DFT results

[r2SCAN+U, at the ground state's structure] KLiSi2O5 in P21: estimated E_CBM − E_5d for Eu²⁺ = 0.87 eV
[r2SCAN+U, at the ground state's structure] kalsilite (AlKSiO4) in P63: estimated E_CBM − E_5d for Eu²⁺ = 0.41 eV
[r2SCAN+U ΔSCF estimate] NaKSiF6 in F-43m, site: K: estimated E_CBM − E_5d for Eu²⁺ = 0.53 eV
[r2SCAN+U, at the ground state's structure] K2NaAlP2 in Ibam: estimated E_CBM − E_5d for Eu²⁺ = 0.79 eV
[r2SCAN+U, at the ground state's structure] CaCN2 in Pnma: estimated E_CBM − E_5d for Eu²⁺ = 0.85 eV